Relaxed structures from a DFT study of an N dangling bond (backed by two Si) near the interface of Si3N4 on GaN(1-100)

They can include metastable forms and reference structures, such as a clean host or a free molecule. Learned potentials proposed many of the starting structures, and made any amorphous part.

A periodic cell (Ga160H35N300Si100, net moment 1 μB), relaxed in HSE06:
595
Lattice="12.7344 10.3688 0 -12.7344 10.3688 0 -0.7444 -0.0573 24.4299" pbc="T T T"
Ga -1.796 2.44 0.526
N 4.558 4.471 0.529
Ga -8.05 12.79 0.453
Ga -1.795 12.809 0.526
Ga 4.683 12.79 0.452
Ga -4.949 12.963 0.452
Ga 7.784 12.963 0.451
N 4.557 14.839 0.526
N -11.307 9.608 0.617
N 1.427 9.611 0.616
Ga 1.466 2.528 0.659
N -1.908 4.459 0.75
N -5.045 4.609 0.698
N 1.293 4.577 0.698
N -1.89 9.692 0.689
N 10.845 9.692 0.692
Ga 1.465 12.897 0.658
N 1.294 14.945 0.696
N -5.043 14.977 0.702
N -1.906 14.826 0.753
Ga -8.182 7.75 0.928
Ga -1.899 7.727 0.928
Ga 1.279 7.688 0.911
Ga 4.553 7.751 0.931
N -8.001 9.69 0.854
N 4.733 9.691 0.855
Ga -1.898 18.096 0.935
Ga 1.279 18.056 0.911
Ga -5.021 7.712 0.963
Ga 7.714 7.712 0.966
N -4.966 9.651 0.98
N 7.768 9.651 0.982
Ga -0.194 10.336 1.518
Ga 12.541 10.336 1.518
N -3.396 12.318 1.543
N 9.337 12.319 1.542
N -0.192 1.921 1.554
Ga 2.953 5.136 1.577
Ga -9.704 10.339 1.636
Ga 3.03 10.34 1.637
N -9.64 12.3 1.599
N -0.192 12.29 1.555
N 3.093 12.3 1.599
N -6.481 12.359 1.58
N 6.253 12.359 1.579
Ga 2.953 15.504 1.576
Ga -3.457 5.138 1.738
Ga -0.293 5.145 1.692
Ga 6.103 5.128 1.687
Ga -3.38 10.38 1.734
Ga 9.354 10.38 1.735
Ga -3.455 15.506 1.74
Ga -0.291 15.513 1.692
Ga 6.102 15.497 1.684
N -6.633 7.064 1.837
N -0.319 7.104 1.847
N 2.914 7.087 1.755
N 6.102 7.064 1.84
Ga -6.514 10.422 1.792
Ga 6.22 10.423 1.793
N -0.318 17.472 1.849
N 2.914 17.455 1.754
N -3.452 7.077 1.877
N -3.452 17.445 1.881
Ga -0.212 2.542 3.434
Ga 3.023 2.56 3.445
N 2.971 4.515 3.442
N -0.207 9.72 3.422
Ga -3.395 12.925 3.444
Ga -0.212 12.91 3.435
Ga 3.022 12.928 3.446
Ga 9.339 12.925 3.443
N 2.971 14.883 3.441
N -0.207 20.088 3.422
N -3.429 4.497 3.547
N -0.243 4.494 3.512
N -9.756 9.7 3.472
N 2.977 9.7 3.474
Ga -6.552 12.94 3.455
Ga 6.181 12.94 3.455
N -6.606 14.879 3.511
N -3.428 14.865 3.549
N -0.242 14.862 3.513
N 6.128 14.879 3.509
Ga 2.939 7.736 3.571
Ga -6.605 7.751 3.619
Ga -3.422 7.751 3.647
Ga -0.256 7.76 3.619
Ga 6.129 7.751 3.622
Ga 9.312 7.752 3.65
N -6.567 9.714 3.586
N -3.378 9.715 3.553
N 6.167 9.715 3.587
N 9.356 9.716 3.553
Ga -0.255 18.129 3.62
Ga 2.939 18.104 3.57
N -1.798 1.928 4.391
N 1.4 1.933 4.368
Ga 1.372 5.14 4.404
Ga 4.536 5.154 4.431
Ga -11.357 10.348 4.38
Ga -8.181 10.349 4.441
Ga -1.771 10.347 4.423
Ga 1.377 10.348 4.382
Ga 4.553 10.349 4.443
Ga 10.963 10.347 4.422
N -8.142 12.301 4.41
N -4.972 12.302 4.412
N -1.797 12.296 4.392
N 1.4 12.301 4.37
N 4.592 12.3 4.411
N 7.761 12.302 4.411
Ga 1.372 15.509 4.404
Ga 4.536 15.523 4.43
Ga -1.824 5.142 4.461
Ga -5.018 5.153 4.462
N -8.21 7.108 4.495
N -5.022 7.105 4.528
N -1.831 7.098 4.533
N 1.353 7.099 4.482
N 4.524 7.108 4.497
N 7.712 7.104 4.53
Ga -4.971 10.353 4.471
Ga 7.763 10.354 4.47
Ga -5.017 15.522 4.463
Ga -1.823 15.51 4.461
N -1.831 17.467 4.534
N 1.354 17.468 4.482
Ga 1.388 2.559 6.234
N -11.356 9.702 6.227
N 1.377 9.702 6.229
Ga 1.388 12.927 6.236
Ga -1.798 2.553 6.257
N -5.01 4.514 6.292
N -1.821 4.504 6.296
N 1.382 4.512 6.255
N 4.554 4.522 6.273
Ga -5.012 7.748 6.343
Ga -1.826 7.738 6.345
Ga 1.365 7.741 6.304
Ga 7.723 7.747 6.344
Ga -8.192 7.752 6.318
Ga 4.543 7.752 6.322
N -8.187 9.708 6.269
N -4.98 9.703 6.286
N -1.78 9.698 6.264
N 4.546 9.709 6.271
N 7.753 9.703 6.284
N 10.954 9.698 6.262
Ga -8.16 12.939 6.261
Ga -4.983 12.934 6.27
Ga -1.798 12.921 6.258
Ga 4.574 12.938 6.262
Ga 7.751 12.935 6.269
N -5.009 14.882 6.294
N -1.821 14.872 6.296
N 1.382 14.88 6.255
N 4.554 14.89 6.272
Ga -1.826 18.107 6.345
Ga 1.365 18.11 6.304
N -0.195 1.918 7.186
Ga -3.42 5.14 7.226
Ga -0.213 5.134 7.196
Ga 2.966 5.154 7.205
N -6.607 7.113 7.246
N -3.425 7.094 7.247
N -0.222 7.091 7.221
N 2.952 7.108 7.224
N 6.129 7.113 7.249
Ga -12.926 10.332 7.185
Ga -9.781 10.347 7.175
Ga -3.378 10.336 7.175
Ga -0.192 10.332 7.19
Ga 2.952 10.346 7.178
Ga 9.355 10.336 7.17
Ga -6.584 10.353 7.167
Ga 6.151 10.353 7.167
N -9.759 12.303 7.184
N -6.576 12.308 7.21
N -3.386 12.291 7.195
N -0.195 12.287 7.188
N 2.975 12.302 7.186
N 6.159 12.308 7.21
N 9.347 12.291 7.193
Ga -6.595 15.527 7.224
Ga -3.419 15.508 7.227
Ga -0.213 15.503 7.196
Ga 2.966 15.522 7.204
Ga 6.139 15.527 7.223
N -3.426 17.462 7.248
N -0.223 17.459 7.221
N 2.952 17.476 7.221
Ga -3.387 2.55 9.049
Ga -0.188 2.534 9.047
N -0.207 4.486 9.033
Ga -0.239 7.723 9.046
Ga -9.779 7.753 9.044
Ga 2.955 7.753 9.048
N -9.77 9.71 9.007
N -6.582 9.722 8.979
N -3.386 9.679 8.986
N -0.179 9.681 9.027
N 2.962 9.711 9.012
N 6.155 9.721 8.978
N 9.346 9.677 8.979
Ga -9.749 12.95 9.033
Ga 2.984 12.95 9.034
N -0.208 14.855 9.033
Ga -0.242 18.091 9.046
N -0.178 20.049 9.021
N -3.438 4.498 9.065
N 2.986 4.531 9.052
Ga -3.446 7.723 9.079
Ga -6.601 7.766 9.077
Ga 6.137 7.764 9.081
Ga -3.385 12.918 9.052
Ga -0.189 12.903 9.05
Ga -6.569 12.957 9.067
Ga 6.166 12.957 9.066
N -6.587 14.901 9.062
N -3.437 14.866 9.067
N 2.986 14.899 9.052
N 6.148 14.901 9.062
Ga -3.446 18.09 9.08
Ga -1.821 5.092 9.949
N -1.84 7.046 9.941
Ga -4.975 10.347 9.874
Ga -1.796 10.288 9.914
Ga 7.761 10.344 9.873
Ga 10.937 10.288 9.899
Ga -8.167 10.397 9.875
Ga 4.57 10.398 9.871
N -1.843 17.416 9.944
N 1.355 17.461 9.944
N -1.783 1.875 9.967
N 1.421 1.908 9.991
Ga 1.381 5.131 9.964
Ga -5.023 5.152 10.044
Ga 4.579 5.171 10.016
N -8.2 7.125 9.984
N -5.038 7.103 10.039
N 1.355 7.092 9.95
N 4.537 7.125 9.985
N 7.7 7.101 10.047
Ga -11.332 10.322 9.985
Ga 1.4 10.322 9.995
N -1.782 12.245 9.973
N -4.97 12.31 9.996
N 1.42 12.278 9.995
N 7.764 12.309 9.998
N -8.179 12.357 10.009
N 4.557 12.358 10.008
Ga -5.022 15.518 10.045
Ga -1.82 15.462 9.954
Ga 1.38 15.5 9.962
Ga 4.578 15.541 10.014
N -4.973 9.68 11.64
N 7.768 9.672 11.641
N -8.121 9.774 11.648
N 4.622 9.776 11.643
N -1.781 9.584 11.695
N 10.947 9.586 11.676
Ga 1.3 18.104 11.747
Ga -1.757 2.457 11.825
Ga 1.466 2.522 11.836
N -1.83 4.398 11.754
N 1.41 4.467 11.787
Ga -1.897 7.641 11.765
Ga 1.301 7.735 11.756
Ga -8.249 7.818 11.786
Ga 4.492 7.819 11.785
N -11.294 9.693 11.846
Ga -1.753 12.831 11.831
Ga 1.459 12.898 11.839
N -1.825 14.774 11.761
N 1.405 14.843 11.787
Ga -1.906 18.009 11.772
N -5.073 4.543 11.908
N 4.613 4.613 11.883
Ga 7.665 7.747 11.911
Ga -5.08 7.758 11.897
N 1.438 9.693 11.858
Ga -8.166 13.034 11.875
Ga -4.934 12.955 11.86
Ga 4.569 13.035 11.874
Ga 7.801 12.961 11.86
N -5.075 14.908 11.906
N 4.613 14.982 11.881
Ga -6.507 10.407 12.545
Ga 6.235 10.408 12.541
N -0.296 6.959 12.634
Ga -3.372 10.14 12.624
Ga 9.369 10.144 12.609
N -6.558 12.329 12.648
N 6.177 12.328 12.649
N -0.296 17.358 12.636
Ga -0.232 4.959 12.71
N 2.862 7.101 12.706
Ga -12.958 10.253 12.718
Ga -0.229 15.361 12.719
N 2.852 17.466 12.705
N -0.091 1.852 12.751
Ga -3.399 4.954 12.79
Ga 2.949 5.166 12.764
N -3.461 6.936 12.764
Ga -9.597 10.326 12.775
Ga -0.223 10.252 12.756
Ga 3.145 10.332 12.766
N -3.347 12.099 12.788
N 9.387 12.101 12.789
N -0.093 12.229 12.76
Ga -3.403 15.315 12.791
Ga 2.948 15.532 12.76
N -3.454 17.29 12.798
N -6.732 7.365 12.934
N 6.006 7.362 12.936
Ga -6.612 5.297 13.044
Ga 6.124 5.292 13.045
N -9.698 12.293 12.985
N 3.037 12.295 12.979
H -6.566 12.505 13.653
H 6.17 12.506 13.653
N -8.894 9.148 14.148
N 3.863 9.163 14.138
H -0.761 9.88 14.147
H -0.774 20.211 14.098
Si -10.069 7.968 14.234
Si 2.683 7.983 14.23
N -3.773 9.189 14.207
N 8.992 9.182 14.2
Si -0.291 7.419 14.3
Si -0.341 17.934 14.278
N -3.429 3.876 14.372
N -0.311 4.044 14.353
N 3.177 4.348 14.415
Si -3.456 7.533 14.442
Si -7.282 8.543 14.353
Si 5.473 8.54 14.35
N 6.414 9.941 14.36
N -6.365 9.959 14.37
N -3.442 14.239 14.372
N -0.295 14.44 14.357
N 3.176 14.713 14.41
Si -3.142 2.188 14.509
Si -0.099 2.384 14.46
Si -3.152 12.552 14.509
Si -0.102 12.774 14.464
Si -3.42 17.889 14.491
N 1.067 8.447 14.611
Si 2.913 13.032 14.648
N 1.072 18.856 14.616
Si -9.821 13.035 14.653
N -1.85 7.502 14.958
N -6.711 15.367 14.995
N 6.02 15.362 14.993
N -1.84 18.21 15.003
N -1.557 1.763 15.113
N -1.562 12.159 15.121
Si -4.86 10.03 15.184
Si 7.907 10.034 15.196
N 1.403 2.152 15.398
N 0.293 6.289 15.425
N 1.401 12.526 15.396
N 0.122 16.75 15.415
Si 4.479 4.425 15.53
N -4.319 6.317 15.487
Si 4.478 14.787 15.525
N -4.301 16.673 15.497
H -1.551 0.852 15.553
H -1.545 11.243 15.551
N -4.146 11.584 15.625
N 8.601 11.59 15.629
N 2.884 7.156 15.694
N -7.19 7.561 15.747
N 2.816 17.469 15.688
N 5.587 7.576 15.758
N -8.465 13.028 15.813
N 4.269 13.021 15.807
Si -0.405 15.236 15.843
Si -3.56 4.68 15.856
Si -0.365 4.828 15.852
H -1.792 7.279 15.943
Si -3.572 15.031 15.861
Si -5.985 6.308 16.034
Si 6.766 6.303 16.039
Si 1.28 7.451 16.095
Si 1.216 17.832 16.084
N -1.963 4.858 16.514
N -5.058 9.031 16.541
N 7.723 9.03 16.545
H -5.429 13.872 16.469
H 7.32 13.889 16.468
N -1.987 15.212 16.516
Si -8.579 7.103 16.679
Si 4.204 7.12 16.696
H -6.038 8.808 16.684
H 6.748 8.775 16.669
N -4.483 3.552 16.879
N -10.52 10.485 16.908
N 2.219 10.486 16.903
N -4.499 13.911 16.882
N 4.266 5.377 16.987
N 4.257 15.736 16.984
Si 1.61 1.76 17.145
H 1.57 4.875 17.125
Si 1.612 12.132 17.137
H 1.565 15.265 17.093
N 0.632 4.507 17.239
N 0.618 14.922 17.217
Si -4.09 12.239 17.294
Si 8.651 12.247 17.298
Si -8.322 12.615 17.478
Si 4.412 12.616 17.474
N 0.786 8.03 17.565
H -2.841 9.765 17.582
H 9.912 9.784 17.624
N 0.785 18.399 17.576
N -6.129 6.257 17.89
N 6.606 6.261 17.896
Si -4.219 9.458 17.945
Si -11.707 9.726 17.869
Si 1.031 9.728 17.86
N -0.696 9.957 17.945
N -0.699 20.328 17.943
Si 8.534 9.463 17.963
N -7.964 10.975 18.033
N 4.771 10.978 18.034
Si -1.875 5.344 18.125
N -8.91 8.1 18.063
N 3.841 8.105 18.079
Si -9.316 9.847 18.1
Si 3.423 9.849 18.103
N -9.897 12.898 18.143
N 2.836 12.903 18.135
Si -1.896 15.722 18.119
N -7.121 13.662 18.24
N 5.615 13.663 18.235
Si 5.367 15.464 18.247
N 0.231 2.005 18.274
N -2.641 2.116 18.282
Si 5.371 5.093 18.253
N -1.834 7.038 18.311
N -5.009 11.027 18.295
N 7.727 11.033 18.295
N 0.229 12.387 18.255
N -2.646 12.479 18.278
N -1.842 17.399 18.342
Si -0.66 8.22 18.468
Si -0.677 18.588 18.452
Si -1.24 1.053 18.712
Si 0.363 3.703 18.729
Si -1.238 11.428 18.705
Si 0.357 14.093 18.703
H 2.337 16.554 18.849
H 2.336 6.193 18.856
N -3.405 5.133 18.973
N -4.288 8.072 18.961
N 8.449 8.076 18.978
Si -6.537 10.645 19.025
Si 6.201 10.65 19.025
N -3.42 15.498 18.978
N -1.167 4.221 19.242
N -10.649 9.852 19.244
N 2.084 9.85 19.24
N -1.174 14.591 19.225
Si -5.893 7.506 19.272
Si 6.846 7.513 19.28
Si -2.779 3.521 19.41
Si -3.207 6.841 19.39
Si 3.419 7.003 19.41
N -6.711 9.004 19.398
N 6.03 9.012 19.402
Si -2.783 13.89 19.405
Si -3.208 17.205 19.405
Si 3.413 17.372 19.402
N 4.766 5.859 19.709
N 4.767 16.235 19.703
Si 2.75 2.893 19.863
N 1.562 4.178 19.919
H -5.235 4.354 19.892
Si -6.946 13.142 19.907
Si 5.784 13.145 19.904
Si 2.743 13.27 19.854
N 1.554 14.553 19.906
H -5.233 14.722 19.896
N -0.151 8.375 20.076
H -7.4 8.932 20.14
H 5.334 8.94 20.138
N -0.16 18.751 20.065
N -1.686 10.837 20.36
N 11.042 10.836 20.365
Si -11.265 8.924 20.515
Si 1.478 8.928 20.519
N -6.722 11.546 20.508
N 6.009 11.551 20.508
N -8.428 13.642 20.502
N 4.301 13.649 20.493
N -5.787 14.215 20.59
N 6.947 14.215 20.586
N -9.926 7.828 20.804
N 2.814 7.831 20.81
N -3.294 2.833 20.931
N -3.294 13.199 20.928
H -0.67 13.718 20.939
H -0.674 3.356 20.956
N -2.769 6.888 21.009
N -5.859 7.232 21.003
N 6.865 7.234 21.008
N -10.635 12.188 21
N 2.1 12.194 20.994
N -2.786 17.243 21.028
Si 4.779 4.803 21.113
Si 4.774 15.178 21.107
H -2.06 6.183 21.218
Si -0.866 9.514 21.164
H -2.073 16.54 21.235
Si -0.871 19.878 21.163
H -5.756 6.273 21.293
H 6.967 6.275 21.297
H -9.991 11.501 21.361
H 2.756 11.524 21.366
Si 1.747 4.982 21.469
Si 1.74 15.356 21.46
Si -2.124 1.712 21.558
N -0.649 2.543 21.56
Si -2.122 12.082 21.555
N -0.649 12.914 21.556
N -12.049 9.771 21.81
N 0.69 9.778 21.809
N 3.348 5.223 21.877
Si -4.718 13.605 21.878
Si 8.014 13.606 21.877
N 3.344 15.596 21.872
Si 0.945 12.695 22.148
Si 0.945 2.323 22.152
Si -6.851 11.382 22.299
Si 5.881 11.384 22.298
N 1.158 6.388 22.363
Si -2.962 7.829 22.386
Si -5.802 8.269 22.442
Si 6.929 8.27 22.447
N 1.154 16.759 22.36
Si -2.966 18.195 22.395
H -1.172 3.911 22.474
Si 2.618 7.446 22.5
N -1.767 9.062 22.523
H -1.172 14.283 22.465
Si 2.616 17.814 22.495
N -1.771 19.428 22.524
N -4.227 9.034 22.649
N 1.21 3.919 22.663
N 8.504 9.033 22.656
N -6.996 9.592 22.671
N 5.737 9.594 22.673
N 1.209 14.291 22.657
N -7.159 15.221 22.686
N 5.572 15.223 22.681
N -4.293 4.605 22.857
N -1.286 4.853 22.866
N -5.623 12.476 22.907
N 7.11 12.478 22.907
N -4.291 14.97 22.861
N -1.286 15.222 22.867
N -10.049 9.181 23.101
N 2.684 9.181 23.105
N -2.604 11.691 23.194
N 10.128 11.69 23.196
N -8.306 11.624 23.305
N 4.425 11.626 23.304
Si 0.327 5.196 23.43
Si 4.071 5.296 23.433
Si -2.906 10.022 23.383
Si 9.826 10.021 23.385
Si -11.522 10.076 23.381
Si 1.214 10.08 23.382
Si 0.326 15.566 23.428
Si 4.066 15.664 23.428
Si -5.747 5.335 23.522
Si -8.554 9.922 23.53
Si 4.18 9.924 23.532
Si -5.744 15.702 23.526
N 1.015 1.386 23.56
Si -2.788 5.16 23.58
N -5.847 7.031 23.646
N 6.888 7.03 23.65
N 1.017 11.759 23.558
Si -2.787 15.528 23.583
N -2.851 6.822 23.732
N -8.998 6.925 23.679
N 3.74 6.926 23.682
N -2.852 17.189 23.742
H 0.005 6.816 24.085
H 0.005 17.183 24.085
H -5.769 9.849 24.425
H 6.965 9.848 24.427
